Simulation summary

[HSE06 hybrid DFT] Tb3BiO6 (#206) (remark: 4f moments left out): total magnetic moment per atom = 0.00 Bohr magnetons per atom
[optB86b-vdW] ordered InTe0.5S0.5 (#160): atomic volume = 30.9 Å³ per atom
[r2SCAN meta-GGA] Ti2Ge (#194), neutral Vac(Ti), Ti-rich: formation energy = 1.48 eV
[r2SCAN+rVV10] Cs4Ag21Cd12 (#147): ΔHf = -0.03 eV per atom
[r2SCAN meta-GGA] MgRhIr2O8 (010) (#71): surface energy σ = 1.03 J m-2
[r2SCAN+rVV10] tetragonal inverse spinel zinc orthogermanate: ΔHf = -1.81 eV per atom
[r2SCAN meta-GGA] Li3Ca2PN4 (#11): atomic volume = 10.9 Å³ per atom
[r2SCAN+rVV10] AlRh2S4 (010) (#12): work function = 5.32 eV
[r2SCAN+rVV10] ordered LiIn2Ga0.5Al0.5Sb2Te2 (#111): G-modulus = 17 GPa, Young's modulus of elasticity = 45 GPa
[r2SCAN meta-GGA] Cu2ZnGeSe2S2 (#31): G-modulus = 33 GPa, Young's modulus of elasticity = 87 GPa
[r2SCAN+rVV10] TlAl3(BO3)4 (#15): splitting between the lowest and next conduction bands at the conduction band minimum = 0.50 eV, smallest energy separation to the next band among states near the valence band maximum = 0.01 eV, effective hole mass mh* along the direction of smallest mass = 3.52 m_e, maximum eigenvalue of the hole effective-mass tensor = 40.52 m_e, magnitude of the exchange splitting of the valence band edge = 0.00 eV, splitting between the top two valence bands at the VBM = 0.25 eV
[r2SCAN meta-GGA] TiNi2Si2 (105) (#139): surface energy σ = 1.90 J m-2
[r2SCAN+rVV10] Ba3Th2Ge3 (#193): theoretical density = 7.09 g/cm3, energy relative to competing phases = 231 meV atom⁻¹, energy of cohesion = 4.44 eV per atom, N(EF) = 0.78 per eV per atom
[r2SCAN meta-GGA] Li7MgGa3Al4O15 (C2/m): bulk modulus B = 152 GPa
[G0W0@r2SCAN (with r2SCAN's spin-orbit coupling added)] RbKPbSnBr2Cl4 (#2): calculated smallest direct gap from G0W0 with spin-orbit coupling = 3.01 eV, calculated difference between the direct and fundamental band gaps (G0W0+SOC) = 0.00 eV
[r2SCAN+rVV10] GdSBr (Pmmn): energy per unit area required to peel a layer from the bulk = 13.3 meV/Å^2, exfoliation energy without dispersion correction = 2 meV/Å^2
[r2SCAN+rVV10] germanium(II) telluride (#62): calculated Eg^dir = 0.61 eV
[r2SCAN meta-GGA] Na3Ga3SiSe8 (#125): weighted surface energy of the Wulff shape = 0.22 J m-2, Wulff area fraction of the main facet family = 53 %, degree of flatness of the equilibrium particle shape = 1, elongation of the Wulff shape = 3.46, sphericity of the equilibrium crystal shape = 0.78, formation energy of a 5 nm nanoparticle = -0.869 eV per atom
[HSE06 hybrid DFT] ZnIn14TcO24 (#2): calculated band gap = 2.16 eV
[HSE06 hybrid DFT] CaDy2Se4 (#10) (remark: 4f levels left out): calculated Eg^dir = 1.86 eV
[HSE06 with spin-orbit coupling] stannite-type copper zinc silicon selenide: Eg,dir − Eg (HSE06+SOC) = 0.00 eV, Eg(HSE06) − Eg(HSE06+SOC) = 0.07 eV
[a learned potential, on slabs that it relaxed and DFT didn't] BaHg3ZnTe5 (P213): ⟨γ⟩_Wulff (MLIP-relaxed slabs, not DFT-relaxed) = 0.31 J m-2, fractional contribution of the dominant facet family to the Wulff surface area, using MLFF-relaxed rather than DFT-relaxed slabs = 100 %, Wulff shape flatness (MLIP-relaxed slabs, no DFT relaxation) = 1, equilibrium crystal shape (ECS) elongation from MLFF-relaxed slabs without DFT relaxation = 1, Wulff particle sphericity Ψ (surface slabs relaxed by a machine-learning force field, not DFT) = 0.90
[a learned potential, on slabs that it relaxed and DFT didn't] Ga2Ti4O9 (#15): ⟨γ⟩_Wulff (MLIP-relaxed slabs, not DFT-relaxed) = 1.03 J m-2, fractional contribution of the dominant facet family to the Wulff surface area, using MLFF-relaxed rather than DFT-relaxed slabs = 37 %, Wulff shape flatness (MLIP-relaxed slabs, no DFT relaxation) = 1.63, equilibrium crystal shape (ECS) elongation from MLFF-relaxed slabs without DFT relaxation = 1.01, Wulff particle sphericity Ψ (surface slabs relaxed by a machine-learning force field, not DFT) = 0.90
[r2SCAN+rVV10] Th4AgHg (312) (#97): surface energy σ = 1.40 J m-2